DFT results

amorphous phase of InGaZnO4 (270 K/ps quench), Ga atom (bonded to 5 O; 3.61 Å from the defect) at interstitial H (charge +1; as a hydroxyl; nearest metals Ga at 2.5 Å, In at 2.7 Å, Zn at 3.0 Å, In at 3.2 Å and Ga at 3.6 Å)
functional: LAK on r2SCAN geometries
remark: such values missed their lab check; a learned potential made the glass; the sign means little, as η is near 1
quadrupole coupling C_Q of ⁷¹Ga: 7.5 MHz